DFT results

Compound, Space group, Case, Functional, Result
NaSr2OsS6, Fm-3m, at 6 GPa, DFT-PBE, volume per atom 21.3 Å^3/atom
cubic perovskite CaHfO3, Pm-3m, at 12 GPa, GW (G0W0 from LDA), calculated direct band gap 6.259 eV
orthorhombic ZrTi7Si8, "Pmmm, no. 47", uniaxially strained by +1% along [100], DFT-PBEsol, distance from silicon to the furthest atom in its first coordination sphere 2.861 Å; mean lateral strain ε_lat -0.269 %
hexagonal Cu2NiSe3, "P-6m2, no. 187", at 1.5 gigapascals, hybrid DFT (HSE06), largest local spin magnetic moment μ_spin 1.381 μB